First-principles data

DFT-LDA predicts that Bi2 S3 (P21/c) (remark: without LO-TO splitting) has a highest optical phonon frequency at Γ of 289 cm-1. MS-B86bl predicts that In1 Mn4 Nb1 (F-43m) has a total magnetic moment per atom of 0.69 Bohr magnetons per atom. vdW-DF-cx gives Li5 Nb1 O5 (C2/m) a volume of 9.9 Å³/atom. GGA-PBEsol gives Al7P4Sb3 (R3m) (on the lattice of Ga7P4Sb3) (remark: doubtful: the gap is so narrow that the bands may be crossed or inverted) a calculated band-gap energy of 0.08 eV.